{"formula": "InGaZnO4 (amorphous, low density, 5.53 g/cm³)", "case": "O atom (bonded to 1 In, 1 Ga and 2 Zn at 1.86 to 2.25 Å), defect-free, quenched sample 6", "xc": "LAK on r2SCAN geometries", "remark": "such values missed their lab check; a learned potential made the glass; the sign means little, as η is near 1", "quadrupole coupling C_Q of ¹⁷O [MHz]": 2.89}